Simulation summary

Q: What does PBEsol give for a neutral vacant Li site (Vac_Li) in NaLi₂LaBi₂ [C2/m, monoclinic] (24-atom cell, from the pure elements)?
A: The defect formation energy is 1.3 eV.

Q: What does PBEsol give for a neutral Te-on-Co antisite in CoGeTe [Pbca] (24-atom cell, from the pure elements)?
A: The defect formation energy is 3.5 eV.

Q: What does PBEsol give for a neutral vacant Te site (Vac_Te) in Th3P4-type La₃Te₄ (28-atom cell, Te-rich)?
A: The defect formation energy is 3.1 eV.

Task: estimate the PBEsol result for a neutral Fe-on-vanadium antisite (Fe_V) in V₃FeGaSe₈ [R3m, rhombohedral] (26-atom cell, from the pure elements).
Answer: defect formation energy 1.2 eV